We ran SevenNet-0 (machine-learned potential) on Zn2SSe (P3m1) and found that its formation energy is -0.76 eV per atom.
When TaSi2CGe2 (P3m1, no. 156) is calculated with GGA-PBEsol, the formation energy is 0.25 eV per atom.
We ran vdW-DF-cx on Co2NiCu (Imm2, no. 44) (remark: doubtful: it includes the strain energy of another functional's geometry) and found that its formation energy is 0.10 eV per atom.
We ran DFT-LDA on NaCsNbSe2 (P3m1, no. 156) (remark: doubtful: it includes the strain energy of another functional's geometry) and found that its formation energy is -0.64 eV per atom.
When Ho2MnNiO6 (P21/c) is calculated with PBE+U, the formation energy is -2.88 eV per atom.
When Sn2S3Se (Cm, no. 8) (Cm order with 38% unlike pairs) is calculated with DFT-LDA, the formation energy is -0.48 eV per atom.
We ran DFT-LDA on a nanosheet of BiSbSe3 and found that its formation energy is -0.26 eV per atom.
When LaTiNO2 (I2_12_12_1, no. 24) is calculated with GGA-PBEsol, the formation energy is -2.84 eV per atom.